Task: estimate the DFT-PBEsol result for MgCdSe₂ in #160 (+0.5% isotropic strain within the (101̄0) plane).
Answer: E_strain 0.273 meV/atom and mean in-plane stress (negative in compression) 0.332 GPa